Calculated properties

We ran DFT (PBEsol) on Ta4Co6RuCu [Cm] and found that its mean bond length between the Ru site and its 12 nearest neighbours is 2.610 Å. When the Co-Ni-Ru-Cu compound Co4NiRuCu2 [P2/m] is calculated with DFT (PBEsol), the mean bond length between the Ru site and its 12 nearest neighbours is 2.522 Å. We ran DFT (PBE) on the Ru-Pt-Ni compound Ru2PtNi [P2/m] and found that its mean bond length between the Ru site and its 12 nearest neighbours is 2.680 Å.